First-principles data

A neutral S-on-Sn antisite (site 3 of 5) in CdSn5S6 (space group Pm) (24-atom cell, from the pure elements) was studied in DFT (r2SCAN) (remark: doubtful: it includes the strain energy of another functional's geometry), where its formation energy E_f equals 1.74 eV.
Within DFT (PBEsol), the point defect Gaᵢ× in lacunar spinel Nb₄GaSe₈ (26-atom supercell, referenced to the pure elements) is found to have a formation energy E_f of 1.46 eV.
A neutral F interstitial in α-quartz GeO2 (space group P3221) (27-atom cell, Ge-rich) was studied in DFT (PBEsol), where its formation energy E_f equals 0.40 eV.
Within DFT (PBE), a neutral O vacancy (next to 2 Ti) in LiBiTi2O6 (space group Pm) (30-atom cell, from the pure elements) is found to have a formation energy E_f of 4.43 eV.
Within DFT (r2SCAN), the point defect Ni(Mn)× in NiFeMn (space group I4mm, tetragonal) (54-atom supercell, referenced to the pure elements) (remark: doubtful: it includes the strain energy of another functional's geometry) is found to have a formation energy E_f of -0.57 eV.
Within DFT (PBEsol), the point defect Vac(N)× (next to 3 Ge) in ordered Si₁.₅Ge₁.₅N₄ (space group R3, rhombohedral) (28-atom supercell, referenced to the pure elements) is found to have a formation energy E_f of 2.63 eV.
A neutral F vacancy in matlockite-type BaFCl (space group P4/nmm) (24-atom cell, from the pure elements) was studied in DFT (r2SCAN), where its formation energy E_f equals 6.71 eV.
Within DFT (PBEsol), the point defect Coᵢ× in Ni₃CoSi₈ (space group Pmmm, orthorhombic) (24-atom supercell, referenced to the pure elements) is found to have a formation energy E_f of -0.09 eV.